First-principles data

Task: estimate the PBEsol result for a neutral Ba vacancy (site 2 of 2) in Ba6PtS5 (space group C2/m) (36-atom cell).
Answer: calculated largest Eg near the Fermi energy 2.422 eV and calculated energy separation between the highest filled and lowest empty states 0.000 eV

Q: What does PBEsol+DMFT give for a neutral Ti vacancy (site 2 of 2) in Ti4SnTe8 (space group R-3m) (26-atom cell)?
A: The largest persistent d-electron local moment in the paramagnet is 0.413 Bohr magnetons and the max. instantaneous d moment is 1.656 Bohr magnetons.

Q: What does HSE06 give for a Cd atom occupying a Si lattice site (Cd_Si) (site 2 of 2) in orthorhombic SiO₂ (silica) (space group Ibam) (8.33% Cd-doped)?
A: The calculated largest Eg near the Fermi energy is 4.648 eV, the calculated energy separation between the highest filled and lowest empty states is 1.149 eV, the net spin magnetization integrated over the cell is 2 Bohr magnetons and the largest single-site spin moment (m_max) is 0.525 Bohr magnetons.
As measured, undoped SiO2 (amorphous, fused silica) has a band gap of 9.0 eV (298 K).

Q: What does PBEsol give for orthorhombic Co₇Ti₂ (space group Fmmm)?
A: The lowest ω_opt(Γ) (< 0 if imaginary) is 94.89 cm^-1.

Task: estimate the HSE06 result for a thin (100)-oriented layer of InNa₄Br₅ (t_film ≈ 14 Å, surface ∥ parent {310}_cubic, outermost Na → Ag).
Answer: calculated smallest direct gap 2.982 eV

Task: estimate the LDA result for hexagonal Al₃PtY₃Si₂(101̄0) (space group P6̄2m) (5.9 Å thick film).
Answer: workfunction 3.35 eV

Task: estimate the PBEsol result for As substituting for P (site 3 of 5) in InGa3AlP5 (space group Imm2) (20% As).
Answer: calculated largest Eg near the Fermi energy 1.039 eV and calculated energy separation between the highest filled and lowest empty states 1.039 eV

Task: estimate the PBEsol result for a neutral As-site vacancy (V_As) in rhombohedral Au₃Rb₂CsAs₂ (space group R3̄m) (relative to the pure elements, supercell of 32 atoms) (remark: doubtful).
Answer: E_f 2.17 eV

Q: What does vdW-DF3-opt2 give for tetragonal CuNiRu₂(110) (space group P4/mmm) (3.6 Å thick film)?
A: The workfunction is 5.06 eV.

Q: What does HSE06 give for an Au atom occupying a Pd lattice site (Au_Pd) (site 1 of 3) in monoclinic Pd₅Ca₆ (space group C2/m) (site fraction 1/15)?
A: The electronic density of states near the Fermi level (within about 0.4 eV) is 0.335 states/eV per atom.

Task: estimate the LDA result for trigonal Y₃Sb₂S(101̄0) (space group P3̄m1) (14.4 Å thick film).
Answer: workfunction 3.66 eV

Q: What does r²SCAN give for hexagonal Fe₅Gd (space group P6/mmm)?
A: The electronic density of states near the Fermi level (within about 0.4 eV) is 0.781 states/eV per atom, the spin polarisation of the electronic states near the Fermi level is -50.25 % and the largest single-site spin moment (m_max) is 7.110 Bohr magnetons.

Task: estimate the r²SCAN-L result for Ti3RuZn2 (space group P4/mmm).
Answer: electronic density of states near the Fermi level (within about 0.2 eV) 0.448 states/eV per atom

Task: estimate the r²SCAN result for a Zr atom occupying a Ti lattice site (Zr_Ti) (7-fold site) in tetragonal Ti₅Te₄ (space group I4/m) (site fraction 1/15).
Answer: unit-cell parameter a 10.23 Å, lattice constant c 3.780 Å, avg. dopant–NN distance (7 neighbors) 2.910 Å and relative change in volume per atom 1.359 %

Task: estimate the r²SCAN+SOC result for a neutral Ru-site vacancy (V_Ru) (site 3 of 4) in tetragonal Ru₉WTa₂ (space group P4/mmm) (relative to the pure elements, supercell of 48 atoms) (remark: doubtful: it includes the strain energy of another functional's geometry).
Answer: E_f 2.57 eV

Q: What does SG4 give for tetragonal Ag₄Pd₂Ba(100) (space group I4/mmm) (10.5 Å thick film)?
A: The calculated energy gap is 0.00 eV.